{"formula": "Zn3Fe3(AsO4)4", "sg": "P21/c", "xc": "r2SCAN+U", "electron density of states mass [m_e]": 0.39, "effective density of conduction states at 300 K [per cm³]": 6.1e+18, "distance to the next conduction band of its spin [eV]": 0.78, "hole density of states mass [m_e]": 13, "effective density of valence states at 300 K [per cm³]": 1.2e+21, "distance to the next valence band of its spin [eV]": 0.00}
{"formula": "Ba2Ca2BiSbS", "sg": "I4mm", "xc": "r2SCAN+rVV10", "electron density of states mass [m_e]": 0.33, "effective density of conduction states at 300 K [per cm³]": 4.8e+18, "distance to the next conduction band [eV]": 0.70, "hole mass [m_e]": 0.45, "hole density of states mass [m_e]": 1.5, "effective density of valence states at 300 K [per cm³]": 4.8e+19}